Within HISS, an O vacancy near the interface between monoclinic HfO$_{2}$(001) and amorphous SiO$_{2}$, HfO$_{2}$ on top (a-SiO$_{2}$ side, 3.4 Å from interface 1, site with 2 Si nearest neighbors) (remark: one site in one model; the same calculation in HSE06 missed its lab check) is found to have a transition level above valence band of monoclinic HfO2 (+2/0) of 2.98 eV.